With r²SCAN+rVV10, we obtain for H2 adsorbed on methylated amorphous SiO2 (a model of SiOCH), with 2.8 Si-CH3 and 1.4 OH per nm², carrying the product of O-H* + Ru(EtCp)2 → O-Ru(EtCp)* + EtCpH (1.45 nm² cell) (remark: one patch of a glass that a learned potential made; the precursor's own reaction is doubtful; the slab may have a lower form) a change in the cell's dipole moment on adsorption (positive if its positive end points outward) of 0.15 e Å, an adsorption-energy ZPE correction of 0.15 eV and an entropy of adsorption in the harmonic approximation at 250 °C and 1 bar of -120 J/(mol K).